Calculated properties

Compound & Symmetry & Functional & Result & expt. \\
\hline
body-centered cubic magnesium & - & MEAM (force field) & modulus of rigidity (Hill average) 18.68 GPa; Young's modulus E in the Hill approximation 48.06 GPa; elastic stiffness constant C$_{11}$ 46.78 GPa; elastic stiffness constant C$_{12}$ 32.85 GPa; elastic stiffness constant C$_{44}$ 35.25 GPa; ν (Hill average) 0.286 & Mg (A3, P63/mmc): Poisson's ratio = 0.291 (298 K); Mg (P63/mmc): shear modulus = 16.2 GPa; Mg (hcp, P63/mmc): Young's modulus = 44 GPa \\
SeS & C2 & PBE+D3(BJ) & modulus of rigidity (Hill average) 12.36 GPa; Young's modulus E in the Hill approximation 30.81 GPa; ν (Hill average) 0.246; longitudinal sound velocity v$_l$ (polycrystalline) 3.084 km s⁻¹; S-wave velocity of the polycrystalline material 1.789 km s⁻¹; elastic Debye temperature θ$_D$ 205.3 K & - \\
In$_4$AlGaAs$_3$Sb$_3$ & Cm & PET-MAD-S 1.6 (machine-learned potential) & modulus of rigidity (Hill average) 24.73 GPa; Young's modulus E in the Hill approximation 63.69 GPa; maximum zone-centre phonon frequency ω$_{max}$ of the modelled cell 342.2 cm⁻¹; formation energy referenced to the P1 phases of In$_4$Al$_2$As$_3$Sb$_3$ and In$_4$Ga$_2$As$_3$Sb$_3$ 4.494 meV per atom & - \\
Na$_2$Cd$_3$Se$_3$S & R3m & PET-OMAD-S (machine-learned potential) & modulus of rigidity (Hill average) 12.72 GPa; Young's modulus E in the Hill approximation 34.20 GPa; maximum zone-centre phonon frequency ω$_{max}$ of the modelled cell 318.3 cm⁻¹; formation energy referenced to the P$\bar{4}$3m phases of Na$_2$Cd$_3$S$_4$ and Na$_2$Cd$_3$Se$_4$ -0.725 meV per atom & - \\